DFT results

1. near-interfacial V_O defect with one N atom added, a-SiO$_{2}$ on a-InGaZnO$_{4}$, 3.3 Å deep in a-InGaZnO$_{4}$, measured from interface 1: HISS (remark: one site in one model; includes a wider rearrangement of the stack; a lower structure may be missing; the passivant doesn't stay bonded at the defect; an unsure charge correction; its depth differs with its charge; not checked against measurements) nitrogen binding energy (positive when bound, relative to the free atom) for E$_{F}$ at the top of the valence band of amorphous InGaZnO$_{4}$ 7.45 eV, N binding energy with E$_{F}$ at midgap of a-InGaZnO$_{4}$ (free-atom reference, positive = bound) 3.90 eV
2. an O vacancy with added N near the interface of amorphous Al2O3 on amorphous InGaZn4O7, 0.4 Å into the amorphous Al2O3 from interface 2: HSE06 (remark: one site in one model; not checked against measurements) N binding energy at fixed charge state q = +1 (free-atom reference, positive = bound) 4.47 eV, N binding energy at fixed charge state q = 0 (free-atom reference, positive = bound) 5.15 eV